Calculated properties

compound, space group, case, method, remark, formation energy [eV per atom], experiment
IrCo3Ag3Cu, "P-4m2, No. 115", -, PET-OMat-S (machine-learned potential), -, 0.40, -
Y3Sc2InN6, Pmm2, -, r²SCAN, -, -1.70, -
Zr3PtPdNiAl3, P-62m, -, MACE-MPA-0 (machine-learned potential), -, -0.83, -
ZnHgAs2P2, "C2, No. 5", C2 atomic arrangement with 50% mixed pairs, GGA-PBEsol, -, 0.00, -
Hf3SnO8, "P-4m2, No. 115", -, LDA, doubtful: it includes the strain energy of another functional's geometry, -3.44, -
WHf2SSe5, "Cm, No. 8", -, rev-vdW-DF2, -, -1.01, -
Ca2MnBr6, "R-3, No. 148", -, r²SCAN, doubtful: it includes the strain energy of another functional's geometry, -2.07, -
K2HfRuO6, "Fm-3m, No. 225", -, LDA, doubtful: it includes the strain energy of another functional's geometry, -2.42, -
Hf2TiSSe5, "P3m1, No. 156", -, vdW-DF3-opt1, doubtful: it includes the strain energy of another functional's geometry, -1.34, -
Ta3Pt2Ni, P21/m, -, GGA-PBEsol, -, -0.41, -
Zr4TaC5, "I4/m, No. 87", -, LDA, doubtful: it includes the strain energy of another functional's geometry, -0.89, -
Sc3AlO6, "R3, No. 146", -, WC, doubtful: it includes the strain energy of another functional's geometry, -3.63, -
CsAgAu2Se2, C2/m, C2/m order with 33% unlike pairs, HSE, -, -0.57, -
Fe2Pd5Ni2Si, P4/mmm, -, OFR2, -, -0.05, -
Ta2P, Pnma, -, rev-vdW-DF2, doubtful: it includes the strain energy of another functional's geometry, -0.66, -
Ni7PtSn8, P-3m1, -, vdW-DF, -, -0.08, -
MgSnZn4O6, "P3, No. 143", -, WC, doubtful: it includes the strain energy of another functional's geometry, -1.58, -
V6MnCo, "Pm-3, No. 200", -, BEEF-vdW, -, -0.15, -
NbPt2SSe5, "P3m1, No. 156", -, LDA, doubtful: it includes the strain energy of another functional's geometry, -0.54, -
Hf8NiCu3, "P4/mmm, No. 123", -, GGA-PBEsol, -, -0.20, -
Si2H7NS, "Cc, No. 9", -, RPA@r²SCAN, -, -0.19, -
SrTaH7, P21/m, -, PET-MAD-S 1.6 (machine-learned potential), -, -0.12, -
L10 CoNi, -, Cmmm starting structure, RPA@PBEsol, doubtful: it includes the strain energy of another functional's geometry, 0.00, -
ZnRhCl6, "R-3, No. 148", -, GGA-PBEsol, -, -0.71, -
tetragonal SrZrO3, -, -, BLYP, -, -3.56, "SrZrO3 (Pnma): formation enthalpy = -1778.2 kJ/mol, or -3.686 eV/atom (298 K)"
Sc2Rh4PbAl, "P4/mmm, No. 123", -, vdW-DF3-opt1, -, -0.87, -
PbSb2O6, "Pmma, No. 51", -, r²SCAN, -, -1.51, -
Sc2O3, "Pbca, No. 61", -, r²SCAN, -, -3.82, "Sc2O3 (cubic, Ia-3): formation enthalpy = -1908.3 kJ/mol (298 K)"
Au2Ag2Ga, "C2/c, No. 15", -, PET-OMat-S (machine-learned potential), -, -0.10, -
Ru2Si, "P63/mmc, No. 194", -, PET-OMat-S (machine-learned potential), -, -0.16, -
RuMn2Al3, P4/mmm, -, r²SCAN, doubtful, -0.46, -
ZrTiSe4, P2/m, -, revTPSS, doubtful: it includes the strain energy of another functional's geometry, -1.27, -